* Mg4Pt2Ga3 in C2/m, no. 12: OFR2 (remark: doubtful: it includes the strain energy of another functional's geometry) ΔH_f -0.5 eV/atom
* CoCuPt2NiAl5 in Amm2: PBEsol+DMFT largest lasting magnetic moment of any d shell in the paramagnetic regime 0.336 μ_B, instantaneous d-shell moment (maximum over sites) 1.348 μ_B, m*/m_band 1.325
* Cs3H2F in P-3m1, no. 164, neutral vacancy on the cesium sublattice (VCs) (next to 6 H), 24-atom supercell: PBEsol total magnetic moment per cell 1 μ_B, largest local spin magnetic moment μ_spin 0.139 μ_B
* KOsOBr4, strontium dopant on a potassium site (SrK) in a sheet, 1/4 substitution: PBEsol (remark: doubtful: the cells may be in different spin or electronic states, so their differences needn't come from the stated change) total magnetic moment per cell 0.000 μ_B
* Fe2MnSnN in P4/mmm, no. 123: HSE06 (remark: doubtful: the result may owe much to the strain of another method's geometry) largest local spin magnetic moment μ_spin 3.389 μ_B
* (101) Pt4Sn surface in I4/m, no. 87, 10.2 Å thick film: MS0 theoretical electronic band gap 0.0 eV
* (10-10) Pd2AgZn6 surface in P-62m, no. 189, 12.8 Å thick film: r²SCAN surface energy σ 1.2 J m⁻²
* CdZn5Se6 in Cm, no. 8, phosphorus dopant on a selenium site (PSe) (site 1 of 6), 1/18 substitution: WC (remark: doubtful: it includes the strain energy of another functional's geometry) substitution energy 2.0 eV